With r2SCAN+rVV10, we obtain for the BaCaTi2O6 (102) surface (Amm2) a surface energy σ of 1.48 J/m^2.
Calculations on the (100) surface of La2PdCu3 (Pmma) with r²SCAN yield a surface energy σ of 1.17 J/m^2.
Calculations on the (110) surface of CaAu2Si (Cmcm) with r²SCAN yield a surface energy σ of 0.89 J/m^2.
With r²SCAN, we obtain for the (221) surface of YZr3N (Pm-3m) a surface energy σ of 1.43 J/m^2.
Calculations on the Y3ZnC3 (101) surface (Pmma) with r2SCAN+D4 yield a surface energy σ of 1.36 J/m^2.
Calculations on the Mn16SnSi15O48 (-111) surface (P1) with r2SCAN+U yield a surface energy σ of 0.86 J/m^2.
With r²SCAN, we obtain for the HfTa3Si2 (131) surface (Fmm2) a surface energy σ of 2.56 J/m^2.
Calculations on the Pd16B3 (310) surface (C2/c) with r²SCAN yield a surface energy σ of 1.59 J/m^2.
With r²SCAN, we obtain for the (11-1) surface of LaCoN3 (C2/m) (no spin) a surface energy σ of 0.55 J/m^2.
Calculations on the BiPdTe (211) surface (P213) with r2SCAN+rVV10 yield a surface energy σ of 0.81 J/m^2.
With r²SCAN, we obtain for the Li3YNi8 (10-11) surface (R3m) a surface energy σ of 1.73 J/m^2.
With r²SCAN, we obtain for the Cu8In7VSe8S8 (22-1) surface (C2) a surface energy σ of 0.47 J/m^2.
With r2SCAN+rVV10, we obtain for the (10-12) surface of Si2Te3 (P-31m) a surface energy σ of 0.29 J/m^2.
Calculations on the (013) surface of La2ZrO5 (Pnma) with r2SCAN+rVV10 yield a surface energy σ of 1.13 J/m^2.
Calculations on the G-phase Hf6Co16Ge7 (311) surface with r2SCAN+rVV10 yield a surface energy σ of 2.64 J/m^2.
Calculations on the MgZnGa (11-2) surface (C2/m) with r²SCAN yield a surface energy σ of 0.83 J/m^2.
With r²SCAN, we obtain for the (112) surface of SrPtIn4 (Cmcm) a surface energy σ of 0.73 J/m^2.
Calculations on the (011) surface of AgTe5 (Cmcm) with r²SCAN (remark: perhaps lowered by a distortion) yield a surface energy σ of 0.20 J/m^2.
Calculations on the (001) surface of Li2W2O7 (P-1) with r²SCAN yield a surface energy σ of 0.36 J/m^2.
With PBEsol, we obtain for the Sc5Ge3 (10-10) surface (P63/mcm) a surface energy σ of 1.64 J/m^2.
Calculations on the GeV4Te8 (210) surface (F-43m) with r²SCAN (remark: perhaps lowered by a distortion) yield a surface energy σ of 0.34 J/m^2.
Calculations on the Li2InAlTe4 (11-2) surface (C2) with r2SCAN+rVV10 yield a surface energy σ of 0.46 J/m^2.
Calculations on the ZrPtGe2 (102) surface (P4/nmm) with r²SCAN yield a surface energy σ of 1.27 J/m^2.
Calculations on the La5CuAg4 (001) surface (P4/mmm) with r²SCAN yield a surface energy σ of 0.97 J/m^2.
Calculations on the Ba8LaRh7F40 (001) surface (P-1) with r²SCAN (remark: perhaps lowered by a distortion) yield a surface energy σ of 0.63 J/m^2.
With r²SCAN, we obtain for the Mg4Ga8Sn3SiN16 (001) surface (I-4m2) (remark: may be polar) a surface energy σ of 2.28 J/m^2.
Calculations on the La5Si4 (111) surface (P41212) with r²SCAN yield a surface energy σ of 0.98 J/m^2.
Calculations on the (10-1) surface of YSb3Se6 (P21/m) with r2SCAN+rVV10 yield a surface energy σ of 0.26 J/m^2.
Calculations on the Ba3InN (100) surface (P4/mbm) with r²SCAN (remark: perhaps lowered by a distortion) yield a surface energy σ of 0.32 J/m^2.
Calculations on the TiV2N (021) surface (C2221) with r²SCAN yield a surface energy σ of 2.90 J/m^2.
With r²SCAN, we obtain for the Fe4Al3Si (103) surface (P4/mmm) a surface energy σ of 1.81 J/m^2.
Calculations on the (100) surface of MgPtBi (F-43m) with r²SCAN yield a surface energy σ of 0.97 J/m^2.